Computed values

| Formula | Space group | Method | Calculated band gap [eV] |
|---|---|---|---|
| ScAg2Ga | Fm-3m, cubic | r2SCAN+rVV10 | 0.00 |